DFT (r2SCAN) gives SrHgS2 [Pnma] a magnetic moment of 0.0 μB per atom.
r2SCAN+rVV10 gives HgCdBe₃Se₅ [C222₁] a magnetic moment of 0.0 μB per atom.
DFT-PBEsol gives CsHf₈Zr₄N₁₆ [R3̄m] a magnetic moment of 0.0 μB per atom.
r2SCAN+rVV10 predicts that Li₂Ca₂SbAs [Pmc2₁] has a magnetic moment of 0.0 μB per atom.